Computed values

The neutral P_i defect in InAlAsP (space group P3m1, trigonal) (pure-element reservoirs, 36-atom supercell) was studied in SevenNet-0 (machine-learned potential), where its formation energy equals 1.4 eV.
Within PBE, a (110)-oriented Mo surface (17.9 Å thick) is found to have a mean distance to the nearest neighbour of 2.695 Å, a distance between the film's outermost nuclei of 15.47 Å and a shortest distance between two atoms of 2.652 Å.
Mg3ZnGe2Si2N8 (space group P1, triclinic) was studied in PBE, where its electron effective mass equals 0.28 electron masses.
A neutral Si-on-C antisite in Si4GeC3 (space group P-43m) (32-atom cell) was studied in revPBE (remark: doubtful), where its density of states within about 0.4 eV of the Fermi level equals 0.098 states/eV per atom.